The band of the Hf-Cl stretch of Cl bonded to Hf (mixed with the Hf-O stretch of OH bonded to Hf and Sn; one mode per cell) at the reacting site after the step Sn-O-H* + HfCl4 → Sn-O-HfCl3* + HCl (earlier: SnCl4 binds at O-H and loses Cl as HCl, then H2O replaces the grafted group's Cl with OH, releasing HCl (three times)) on α-cristobalite SiO2(101) with 4.9 single silanols per nm² (1.6 nm² cell) was studied in r2SCAN+rVV10 (remark: the product may have lower forms), where its average bond length for the stretching mode equals 2.318 Å and its bond-parallel Cartesian force constant k∥ between the two bonded atoms equals 15.6 eV/Å².